r2SCAN+rVV10 predicts that an M-phase (P21/c) ZrO$_2$ (111) film with 5 layers of metal ions and vacuum on both sides (with 1 adsorbed HF per face in a 49 Å² surface unit cell) (remark: not checked against measurements; sensitive to the arrangement of H; the k-mesh can miss a band edge) has an average bulk-based EA of the two surfaces of 3.50 eV.

one-shot HSE06 on r2SCAN+rVV10 orbitals and geometries gives an M-phase (P21/c) Hf$_{0.5}$Zr$_{0.5}$O$_2$ (010) film with 2 layers of metal ions and vacuum on both sides (Hf/Zr/Hf/Zr plane sequence, bare faces) (remark: not checked against measurements; it may have no barrier to the lower form; only metastable; the k-mesh can miss a band edge) an electron affinity (E$_{vac}$ − bulk E$_C$), higher-E$_{vac}$ face of 3.01 eV and an electron affinity E$_{vac}$ − E$_C$ (bulk E$_C$, lower of the two faces' vacuum levels) of 2.76 eV.